Crystal & Space group & Theory & Result \\
\hline
Ba2IrAuN & P4/mmm & r²SCAN+rVV10 & enthalpy of formation -0.77 eV/atom \\
La5RuGe2 & Pbam & DFT (r2SCAN) & worst-axis ρ0λ 33.0 ×10⁻¹⁶ Ω m² \\
V12GaSi3 & Pmmm & DFT (r2SCAN) & N(EF) 1.11 per eV per atom \\
ZrTi2Co3 & P4/mmm & DFT (r2SCAN) & B0 148 GPa \\